1. TaV2S6, sheet: PBEsol (remark: doubtful: the cell and its end members may not have kept one structure) ΔE_mix vs. isostructural 2D TaS2 and 2D VS2 6.372 meV atom⁻¹